{"compound": "an O vacancy in amorphous In-Zn oxide (In:Zn = 2:1)", "system": "mean over O sites bonded to 3 In", "method": "r²SCAN", "remark": "a learned potential made the glass; not checked against measurements", "E − ⟨E⟩ over O sites at q = +2 [eV]": 0.02}
{"compound": "zinc-blende SiGe", "space_group": "F-43m", "system": "Vac(Si), an ordered alloy, charge -2, spin 1, about C3v symmetry, nucleus: Si with 4 Ge at 2.40 to 2.41 Å, 6.22 Å from the atom with the most spin, mean of 6 alike", "method": "HSE06", "remark": "the ground state is unsure", "net spin within the atom's Voronoi cell [electrons]": 0.016, "s-orbital spin population in the atom's PAW sphere [electrons]": 0.001, "p-orbital spin population in the atom's PAW sphere [electrons]": 0.006}
{"compound": "Cl atom elimination from SiClBr2I upon gas-phase electron capture to leave the SiBr2I⁻ anion", "method": "PBE0-D3(BJ)//ωB97X-D3(BJ)", "remark": "not checked against measurements", "thermochemical threshold E_th(0 K) [eV]": 1.27}
{"compound": "clean Ru(0001) surface", "system": "reaction Ru(EtCp)2 → C14H17Ru* + H* (by C-H scission; Ru(EtCp)2 = bis(ethylcyclopentadienyl)ruthenium) at a full inhibitor layer of acetic acid (bound by AcOH → C2H3O2* + ½ H2; 7.6 per nm²), less one molecule per cell,, 10 Pa gas pressure, 1.57 nm² cell", "method": "transition-state theory on rev-vdW-DF2//r2SCAN+rVV10", "remark": "not checked against measurements; assumes that the H is carried off; with estimated vibrations", "log10(net TOF / s⁻¹) at 150 °C, without competing reactions": -7.7, "log10(net TOF / s⁻¹) at 250 °C, without competing reactions": -6.5, "log10(net TOF / s⁻¹) at 350 °C, without competing reactions": -5.7}
{"compound": "TiSi2", "space_group": "Fddd", "system": "randomly distributed Si vacancies, 4% of Si sites, equivalent to 2.9 per 100 total lattice sites", "method": "PBEsol", "DOS at E_F [states/(eV atom)]": 0.46}
{"compound": "underdense amorphous InGaZnO4 of density 5.24 g/cm³", "system": "O atom (bonded to 2 Ga and 1 Zn at 1.88 to 1.98 Å), pristine, quenched model 2", "method": "HSE06 on r2SCAN geometries", "remark": "such values missed their lab check; a learned potential made the glass", "oxygen-17 quadrupolar coupling C_Q [MHz]": 5.45}
{"compound": "elementary step NH3(ad) → NH2(ad) + H(ad) on acac-modified Rh(111) (ligand density 1.9 nm⁻²)", "system": "1.57 nm² cell, acac: acetylacetonate", "method": "rev-vdW-DF2", "remark": "not checked against measurements", "energy of reaction with all species adsorbed separately [eV]": 0.32}
{"compound": "wurtzite Zn0.67Mg0.33O alloyed with Ca at 8.33% of the cation sites", "system": "fully relaxed, single Zn28Mg16Ca4O48 SQS", "method": "r2SCAN+rVV10", "remark": "not checked against measurements", "piezoelectrically stiffened longitudinal sound velocity along the c axis [km s⁻¹]": 6.64}
{"compound": "amorphous form of Ga2O3", "system": "O atom (bonded to 3 Ga at 1.86 to 1.92 Å) (the higher in coupling of 2 such), pristine, quenched model 3", "method": "HSE06 on r2SCAN geometries", "remark": "such values missed their lab check; a learned potential made the glass", "oxygen-17 quadrupolar coupling C_Q [MHz]": 5.37}
{"compound": "amorphous Ga-Zn oxide (Ga:Zn = 1:1)", "system": "O atom (bonded to 1 Ga and 3 Zn; 3.03 Å from the defect) at an O vacancy holding two H (charge 0; as two H on metals; the missing O was bonded to 2 Ga and 2 Zn; nearest metals Ga at 1.9 Å, Zn at 2.3 Å, Zn at 2.7 Å, Zn at 3.0 Å and Ga at 3.0 Å)", "method": "r²SCAN", "remark": "not checked against measurements; a learned potential made the glass; with the core hole its sign may differ", "ΔE_B(O 1s, initial state) with respect to the pristine-film O average [eV]": 0.52, "initial-state O 1s core-level binding energy shift relative to the same atom in the defect-free structure [eV]": 0.05}
{"compound": "an isolated pair of neutral Ca and Nb atoms", "system": "lowest electronic state found, the interaction energy over the bare nuclei's repulsion", "method": "scalar-relativistic r2SCAN", "remark": "not checked against measurements", "screening function at r = 0.6 Å": 0.0428, "screening function at r = 0.7 Å": 0.0304, "screening function at r = 0.8 Å": 0.0214, "screening function at r = 0.9 Å": 0.0149, "screening function at r = 1 Å": 0.0105, "screening function at r = 1.1 Å": 0.00754}
{"compound": "dimerized Si(100) (2×1) with a monolayer of Cl, one on each dimer atom", "system": "S atom (bonded to 2 Si of the surface) of adsorbed atomic S, θ = 0.85 nm⁻²", "method": "r2SCAN ΔSCF on r2SCAN+rVV10 geometries", "remark": "not checked against measurements; a bond of the surface opens", "S 2p3/2 chemical shift referenced to the sulfur atom bonded to 2 H in the free H2S molecule [eV]": -2.75, "S 2p3/2 binding-energy shift excluding final-state relaxation, relative to S coordinated to 2 H in gaseous H2S [eV]": 0.71, "screening term in ΔE_B(S 2p3/2) relative to S bound to 2 H in H2S(g) [eV]": -3.46}
{"compound": "gas-phase reaction AlEtCl2 → AlCl2 + Et", "method": "a collision-limit estimate on ωB97M(2)//PBE0-D3(BJ)", "remark": "not checked against measurements", "log10 of an upper bound on the high-pressure rate constant in s⁻¹ at 200 °C": -17.2, "log10 of an upper bound on the high-pressure rate constant in s⁻¹ at 300 °C": -10.8, "log10 of an upper bound on the high-pressure rate constant in s⁻¹ at 400 °C": -6.4}
{"compound": "gaseous Ge2H6⁺", "system": "doublet, cation of: digermane", "method": "ωB97X-D3(BJ)", "center-to-ligand Ge-H separation [angstrom]": 1.520, "internuclear separation R(Ge–Ge) [angstrom]": 2.741, "Ge-Ge-H angle (at the central atom) [degrees]": 98, "H-Ge-H angle (at the central atom) [degrees]": 118}
{"compound": "La substituting for Zr in a TiN(001)/monoclinic ZrO2(010)/TiN(001) stack", "system": "interface #1, 2.7 Å from the electrode's outermost atomic layer, first shell of 1 N and 6 O, 9.2×10¹³/cm²", "method": "LAK", "remark": "one site in one model; only its sign was checked against measurements", "change in electron barrier height, ΔΦ_B,n (positive = higher EWF) [eV]": 0.02}
{"compound": "amorphous In-Ga-Zn oxide (In:Ga:Zn = 2:1:2)", "system": "In atom (bonded to 4 O at 2.00 to 2.11 Å) (the higher in coupling of 2 such), defect-free, quenched sample 1", "method": "HSE06 on r2SCAN geometries", "remark": "such values missed their lab check, which had only other elements; a learned potential made the glass", "QCC C_Q for In-115 [MHz]": -204}
{"compound": "bare TiN(100) substrate compared with an amorphous Si3N4 substrate exposing 4.3 NH2 and 4.3 NH sites per nm²", "system": "initial uptake of RuO4 after the inhibitor pivalic acid (100 Pa; a layer with a one-molecule gap in each cell wherever it stays), precursor gas at 10 Pa", "method": "transition-state theory on rev-vdW-DF2//r2SCAN+rVV10 (no better than guessing on published processes)", "remark": "this method missed its lab check on sticking probabilities; first steps on ideal surfaces, not a film's selectivity; one patch of a glass that a learned potential made; the slab has a lower form; this approach missed its lab check on selectivity; uptake on Si3N4 is rough; uptake on TiN(100) is rough", "base-10 logarithm of the TiN(100)-to-Si3N4 uptake rate ratio at 150 °C": 11.2, "base-10 logarithm of the TiN(100)-to-Si3N4 uptake rate ratio at 250 °C": 9.8, "base-10 logarithm of the TiN(100)-to-Si3N4 uptake rate ratio at 350 °C": 9.2}
{"compound": "interstitial Mg atom in hydrogenated amorphous silicon containing 10 at.% hydrogen", "system": "charge state +2, ground-state site in each structural model, averaged over models", "method": "r²SCAN", "remark": "a learned potential made the glass", "total magnetic moment [μB]": 0}
{"compound": "the gas-phase dissociative ionization e⁻ + HOBr → BrO + H⁺ + 2 e⁻", "method": "B2GP-PLYP-D3(BJ)//ωB97X-D3(BJ)", "remark": "not checked against measurements", "thermochemical threshold E_th(0 K) [eV]": 17.66}
{"compound": "N-doped amorphous In-Ga-O (one N_O, In:Ga = 1:2)", "system": "O site, originally CN = 3 with r(O–Ga) = 1.94, 1.97 Å and r(O–In) = 2.19 Å", "method": "HISS", "remark": "a learned potential made the glass; not checked against measurements, and a related check on crystals missed; a single hole may be bound too weakly; one site in one model", "effective U of the defect [eV]": 0.85}
{"compound": "surface reaction CH3C(CH3)O(ads) + O(ads) → CH3C(CH2)O(ads) + OH(ads) on Cu(111)", "method": "rev-vdW-DF2", "remark": "not checked against measurements", "energy of reaction with all species adsorbed separately [eV]": -0.28}
{"compound": "the gas-phase reaction AlClF2 → AlF2 + Cl", "method": "r2SCAN-D4//PBE0-D3(BJ)", "remark": "not checked against measurements", "reaction enthalpy at 298 K [kJ mol⁻¹]": 477.6}
{"compound": "Hdmap adsorbed on Ni-terminated δ-Ni2Si(100) (axes b < a < c)", "system": "Hdmap: 1-dimethylamino-2-propanol", "method": "detailed balance with unit sticking on optB88-vdW//rev-vdW-DF2", "remark": "the same calculation in rev-vdW-DF2 missed its lab check on binding energies", "log10 of the desorption rate constant in s⁻¹ at 200 °C": -0.1, "log10 of the desorption rate constant in s⁻¹ at 300 °C": 3.1, "log10 of the desorption rate constant in s⁻¹ at 400 °C": 5.4}
{"compound": "gaseous Rh(SiH3)(CO)2", "system": "name: dicarbonyl(silyl)rhodium", "method": "ωB97M-V//ωB97X-D3(BJ)", "energy of the optimised cation relative to the vertically ionised molecule [eV]": -0.31, "ΔE_relax (anion, neutral geometry → anion geometry) [eV]": -0.24}